CdIn$_{2}$SiO$_{6}$ (P-6m2); r2SCAN meta-GGA; atomic volume: 12.7 Å3/atom
Ti2Si3C5 (P3m1), at 10 GPa; DFT (PBEsol) (remark: without LO-TO splitting); highest-frequency Γ mode without LO–TO splitting: 896 cm-1
ordered Ba$_{0.5}$Ca$_{0.5}$MnO$_{3}$ (P4/mmm), under biaxial strain of +1.5% in the (001) plane; PET-OMat-S (machine-learned potential) (remark: not the ground state); strain energy E$_{s}$: 3.783 meV atom⁻¹; average in-plane normal stress (+ tensile, − compressive): 3.288 GPa
cubic zinc telluride, under biaxial strain of -1% in the (110) plane; DFT-LDA; strain energy E$_{s}$: 1.882 meV atom⁻¹; average in-plane normal stress (+ tensile, − compressive): -1.086 GPa